C dangling bond (backed by three Si, a C adatom over a second-layer C) with P in place of the C near the interface of SiO2 on the polar faces of 4H-SiC, in a-SiO2 0.4 Å from interface 1, the Si-face 4H-SiC(0001)/a-SiO2 interface by DFT (r2SCAN) (remark: one site in one model; one charge is only metastable; the same calculation in HSE06 missed its lab check) -> transition level above valence band of 4H-SiC (0/-1) 3.09 eV, transition level above valence band of 4H-SiC (-1/-2) 3.35 eV